Within DFT-HSE06, the (110) surface plane of iron aluminum boride (Fe3Al2B2) (Cmmm, orthorhombic) (5.7 Å thick film) is found to have a magnetic moment of 0.91 μB per atom.